DFT results

Calculations on Heusler SnAg2Li with r2SCAN meta-GGA yield a net spin moment of 0.00 Bohr magnetons per atom.
Calculations on In2TeSe4 in I4/m, No. 87 with r2SCAN+rVV10 yield a net spin moment of 0.00 Bohr magnetons per atom.
Calculations on TaCuTl2Se4 in Fddd, No. 70 with DFT (PBE) yield a net spin moment of 0.00 Bohr magnetons per atom.
With r2SCAN meta-GGA, we obtain for skutterudite Fe4CeP12 a net spin moment of 0.00 Bohr magnetons per atom.
With r2SCAN meta-GGA, we obtain for LaSi in Cmcm, No. 63 a net spin moment of 0.00 Bohr magnetons per atom.
Calculations on cubic perovskite CaKH3 with r2SCAN+rVV10 yield a net spin moment of 0.00 Bohr magnetons per atom.
With r2SCAN meta-GGA, we obtain for CuNb12Ti2 in I4/mmm, No. 139 a net spin moment of 0.00 Bohr magnetons per atom.
Calculations on SrSiN2 in Pna21, No. 33 with r2SCAN meta-GGA yield a net spin moment of 0.00 Bohr magnetons per atom.